Calculated properties

Within GGA-PBE, a nanosheet of BiSbSeTe$_2$ (isotropic in-plane strain of +0.5%) (remark: doubtful) is found to have an ionization energy of 5.11 eV. A nanosheet of Bi2SSeTe (ε_biax = +1.5% in plane) was studied in PBE+D3 (remark: doubtful), where its ionization energy equals 6.22 eV. A nanosheet of Bi$_2$As$_2$SeTe$_2$S$_3$ was studied in PBE+D4, where its ionization energy equals 4.99 eV. A nanosheet of HfTiS$_6$ (isotropic in-plane strain of -2%) was studied in HSE (remark: doubtful), where its ionization energy equals 6.07 eV. Within HSE03, a nanosheet of CrSnTe$_3$ is found to have an ionization energy of 5.03 eV. A sheet of Sb4Se3Te3 (+4.5% biaxial strain in its plane) was studied in HSE06@PBE (remark: doubtful), where its ionization energy equals 5.44 eV. Within r²SCAN, a nanosheet of TiSn$_2$S$_3$Se$_3$ (remark: doubtful) is found to have an ionization energy of 6.38 eV. Within HSE03, a nanosheet of HfTiS$_2$Se$_2$ (isotropic in-plane strain of +1.6%) is found to have an ionization energy of 6.20 eV. Within r2SCAN+rVV10, a nanosheet of W$_2$TiS$_5$Se (remark: doubtful) is found to have an ionization energy of 6.10 eV. Within GGA-PBEsol, a sheet of NbMo2ReS8 is found to have an ionization energy of 5.65 eV. A nanosheet of CrPCl (in-plane uniaxial ε = +3%, ⊥ shortest lattice translation, other dimensions kept constant) was studied in HSEsol (remark: doubtful), where its ionization energy equals 7.00 eV. A sheet of BiSbTe3 (+1% biaxial strain in its plane) was studied in GGA-PBEsol, where its ionization energy equals 5.17 eV. Within DFT-LDA, a nanosheet of gallium triiodide is found to have an ionization energy of 6.10 eV. A sheet of CdSeMoO6 (+3% biaxial strain in its plane) was studied in HSE06@PBE, where its ionization energy equals 9.63 eV. A sheet of SnSb2Te4 (-1% biaxial strain in its plane) was studied in GGA-PBEsol, where its ionization energy equals 4.70 eV. A nanosheet of GST124 (uniaxial Δa/a$_0$ = +2% at fixed transverse dimensions, with a the shortest lattice vector) was studied in PBEsol+SOC, where its ionization energy equals 4.99 eV. Within PBE0@PBE, a nanosheet of HfSn$_2$S$_5$Se (isotropic in-plane strain of -1.2%) is found to have an ionization energy of 6.91 eV. Within HSE, a nanosheet of Hf$_3$S$_5$Se is found to have an ionization energy of 6.69 eV. Within HSE06@PBE, a sheet of Hf2SSe3 is found to have an ionization energy of 6.17 eV. Within AM05, a sheet of VReS4 (-1% biaxial strain in its plane) is found to have an ionization energy of 5.73 eV. A nanosheet of Sn$_3$Ge$_5$S$_4$Se$_4$ (isotropic in-plane strain of +2%) was studied in LDA+SOC (remark: doubtful), where its ionization energy equals 5.04 eV. A nanosheet of Bi$_2$InSbS$_6$ was studied in HSE06@PBE (remark: doubtful), where its ionization energy equals 6.22 eV. A nanosheet of titanium dibromide (uniaxially strained by +2.4% along a shortest lattice vector) was studied in r2SCAN+rVV10, where its ionization energy equals 4.56 eV. Within HSE06@PBE, a nanosheet of germanium monoselenide (isotropic in-plane strain of +2%) is found to have an ionization energy of 4.75 eV.